Computed values

| compound | space group | method | K_0 [GPa] | measured |
|---|---|---|---|---|
| Ba₄SbS₂ | Cmcm, no. 63 | DFT (PBEsol) | 33 | - |
| BeAg2SnS4 | I-42m | PET-OMat-S (machine-learned potential) | 59 | - |
| CuAg₃ | P6̄m2, no. 187 | EAM (force field) | 117 | - |
| Nb₂O₅ | C2/m, no. 12 | DFT (PBEsol) | 62 | - |
| CuPdSr₂As₄ | Amm2, no. 38 | PET-OMAD-S (machine-learned potential) | 71 | - |
| RbCsTe₃ | Cmc2₁, no. 36 | PET-OMAD-S (machine-learned potential) | 16 | - |
| KGeF₂Cl | P2₁/m, no. 11 | DFT (r2SCAN) | 13 | - |
| Pb₂RuSrO₆ | P2₁/c, no. 14 | SevenNet-l3i5 (machine-learned potential) | 74 | - |
| ZnSiO₃ | Pnma, no. 62 | DFT (PBEsol) | 263 | ZnSiO3 (ilmenite): bulk modulus = 216 GPa (K' assumed 4, static compression XRD) |
| Pt₄Rh₇Ru | P3̄m1, no. 164 | MACE-MPA-0 (machine-learned potential) | 270 | - |
| TaAg₂CuSSe₃ | Cm, no. 8 | DFT (PBEsol) | 31 | - |
| Fe3B4 | Immm | DFT (PBEsol) | 294 | - |
| RhBaB | P4/nmm, no. 129 | DFT (PBEsol) | 39 | - |
| Al₂Ga₃InN₆ | C2, no. 5 | PET-OMAD-S (machine-learned potential) | 175 | - |
| PdBaSe₂ | Cmcm, no. 63 | DFT (PBEsol) | 39 | - |
| TiHfB₄ | I4̄m2, no. 119 | DFT (PBEsol) | 265 | - |
| In4AlAs5 | I-4 | MACE-MPA-0+D3(BJ) (machine-learned potential) | 62 | - |
| Ti₂HfGe₂ | P4/mbm, no. 127 | PET-OMAD-S (machine-learned potential) | 127 | - |
| Zn₂AuCu₅Y₈ | I4/mmm, no. 139 | DFT (PBEsol) | 78 | - |
| Rh₂Sc₇Se₂ | Imm2, no. 44 | PET-OMat-S (machine-learned potential) | 81 | - |
| Mg3HfZr2N6 | C2/m | DFT (r2SCAN) | 195 | - |
| Ni₆Rh₃V₂Ta | C2/m, no. 12 | DFT (PBEsol) | 255 | - |
| GaZnAg₃Mg | P2₁/m, no. 11 | DFT (PBEsol) | 89 | - |
| Zn₆NiFe₃V₂ | I4mm, no. 107 | SevenNet-l3i5 (machine-learned potential) | 147 | - |